Computed values

| formula | symmetry | case | theory | remark | result | experiment |
|---|---|---|---|---|---|---|
| Hf-Pd-In compound HfPd₄In₃ | #139 | (100) slab, 11.6 Å film | HISS | doubtful: it includes the strain energy of another functional's geometry | specific surface energy 1.2 J/m² | - |
| Yb-In compound YbIn₃ | - | thin film exposing the (111) face, about 8 Å thick | LDA+SOC | doubtful | mean density of states in a window of roughly ±0.2 eV centred on EF 1.859 states/eV per atom | - |
| As₃Cd₄Cs₂Rb₂Sb | #107 | - | PBEsol | - | bulk modulus 21 GPa | - |
| CdFe2O4 | I41/amd | neutral Cd vacancy, 28-atom cell, from the pure elements | HSE06 | doubtful: it includes the strain energy of another functional's geometry | defect formation energy 5.9 eV | - |
| indium aluminum oxide (InAlO₃) | #146 | Zn_Al (site 2 of 2), 1 in 8 | HSE06 | - | computed maximum bandgap in the neighbourhood of the Fermi energy 3.254 eV; computed energy gap between occupied and unoccupied states 0.417 eV; total magnetic moment per cell 1 μ_B; maximum atom-resolved spin moment 0.158 μ_B | - |
| As₂Bi₄S₃ | #164 | Se_S (3-fold site), 1 in 12 | LDA | - | computed maximum bandgap in the neighbourhood of the Fermi energy 0.493 eV; computed energy gap between occupied and unoccupied states 0.493 eV | - |
| Mg2Pd3Sb | P-3m1 | (10-10) surface, 7.8 Å film | PET-OMat-S (machine-learned potential) | - | specific surface energy 0.9 J/m² | - |
| lanthanum gold aluminum silicide (La₃AuAl₃Si₂) | #189 | (101̄0) slab, 6.2 Å film | PBEsol | - | mean density of states in a window of roughly ±0.2 eV centred on EF 0.434 states/eV per atom | - |
| rock-salt CNb | - | Pb_Nb, 1 in 16 | LDA | doubtful: it includes the strain energy of another functional's geometry | energy of substitution 8.0 eV | - |
| barium palladium silicide (BaPd₆Si₄) | #187 | In_Si (8-fold site), 1 in 12 | HSE06 | - | energy of substitution 0.3 eV | - |
| Ba-Pd compound Ba₄Pd₃ | #220 | Au_Pd, 1 in 12 | r2SCAN | - | lattice parameter a 9.831 Å; mean dopant–neighbour distance over the 4 closest atoms 3.259 Å; change in cell volume per atom 0.740 % | - |
| Hf2Pt2S3Se5 | - | sheet | PBEsol | doubtful | electron affinity (EA) 4.9 eV | - |
| Ti-Rh-Al compound TiRhAl₅ | #123 | V_Ti×, 28-atom cell | LDA | - | mean density of states in a window of roughly ±0.4 eV centred on EF 0.375 states/eV per atom | - |
| 4H hexagonal Ag | - | (112̄0) slab, 7.2 Å film | HSE06 | - | computed electronic band gap 0.0 eV | bulk Ag (Fm-3m): band gap = 0 eV (a metal, no gap) |
| uranium molybdenum oxide (UMo₂O₆) | #12 | - | r2SCAN | doubtful: it includes the strain energy of another functional's geometry | formation energy per atom -2.6 eV per atom | - |
| La2IrRhP2O2 | P-4m2 | neutral O vacancy (site 1 of 2), 32-atom cell | HSE12s | - | mean density of states in a window of roughly ±0.4 eV centred on EF 0.376 states/eV per atom | - |
| titanium selenide (Ti₅Se₄) | #87 | (001) slab, 3.4 Å film | PBEsol | - | electron affinity (EA) 3.8 eV | - |
| alpha-rhombohedral B | - | Se_B (7-fold site), 1 in 48 | HSE06 | - | computed maximum bandgap in the neighbourhood of the Fermi energy 0.894 eV; computed energy gap between occupied and unoccupied states 0.000 eV | undoped B (phase not stated): band gap = 1.55 eV (298 K) |
| AlCOY | #186 | N_C, 1 in 8 | rev-vdW-DF2 | doubtful: it includes the strain energy of another functional's geometry | energy of substitution -1.4 eV | - |
| Ge₂Pt₃Si₂ | #12 | (001) slab, 5.0 Å film | r2SCAN | - | specific surface energy 1.1 J/m² | - |
| cesium strontium bromide (CsSrBr₃) | #148 | Xeᵢ×, 30-atom cell, from the pure elements | PBEsol | - | defect formation energy 0.4 eV | - |
| yttrium zinc selenide (Y₄ZnSe₃) | #139 | - | r2SCAN | - | lattice parameter a 5.794 Å; lattice parameter c 11.57 Å | - |
| Ti-V-Sn compound Ti₂VSn | - | thin film exposing the (110) face, about 12 Å thick (on the ordered crystal's own axes), with Ge for the outermost Sn | BEEF-vdW | - | spin polarization P close to the Fermi level -17.85 %; maximum atom-resolved spin moment 1.431 μ_B | - |
| Rh3Sn7 | Im-3m | - | HSE06 | - | mean density of states in a window of roughly ±0.4 eV centred on EF 0.290 states/eV per atom | - |